DFT results

## Sc₂InN₃ in P3̄m1
SCAN results
hole mass (harmonic mean over directions): 0.414 m_e

## antifluorite Na₂O, ε = -3% along [001], all other strain components zero
LAK results
energy relative to the unstrained cell: 3.726 meV/atom
uniaxial stress, positive in tension: -2.854 GPa

## zinc-blende AlP, +0.5% (001) biaxial strain
revPBE+D3 results
volume: 20.6 Å³/atom

## B₂NP in P4̄m2, -1% (001) biaxial strain
PBEsol results
elastic constant C13: 131.9 GPa
elastic constant C33: 501.0 GPa
elastic constant C44: 247.3 GPa
energy relative to the unstrained cell: 2.796 meV/atom
mean in-plane stress, positive in tension: -5.273 GPa
Poisson's ratio (Hill average): 0.162